Calculated properties

PBEsol predicts that NiLiBr₄ (No. 82) has an E_form of -0.72 eV atom⁻¹.
HSE06 gives Al₂Ga₅P₄As₃ (No. 160) (remark: doubtful: it includes the strain energy of another functional's geometry) an E_form of -0.54 eV atom⁻¹.
r2SCAN+D4 predicts that AlInSi2O7 (C2) has a theoretical band gap E_g of 4.30 eV.
LAK gives NbCrBa₂S₄O₂ (No. 139) (remark: not the ground state) a largest atomic spin magnetic moment of 2.866 Bohr magnetons.
r2SCAN gives AlInAsP (No. 115) a crystal density of 4.244 g/cm3, an average distance from each atom to its closest neighbor of 2.476 Å, an a of 4.088 Å, a c-axis length of 11.60 Å and a P-site bond length averaged over the 4 nearest neighbours of 2.482 Å.
PBEsol predicts that Rb4SSe (R-3m) has a Voigt–Reuss–Hill shear modulus of 7.43 GPa, a modulus of elasticity (Hill average) of 19.37 GPa, a single-crystal elastic constant C11 of 25.80 GPa, a single-crystal elastic constant C12 of 11.34 GPa and a single-crystal elastic constant C13 of 12.19 GPa.
r2SCAN predicts that GaIn₄P₄As (No. 44) has a theoretical minimum vertical band gap of 0.878 eV.
PET-OMAD-S (machine-learned potential) gives Y3Ag2In (P4/mmm) a bulk elastic modulus of 65 GPa.